First-principles data

r2SCAN gives Sr5Ti8Sn3O24 in Pmm2, no. 25 a bulk modulus of 69 GPa.
r2SCAN predicts that Ti2VMo2 in I4/mmm, no. 139 has a formation energy of 0.0 eV per atom.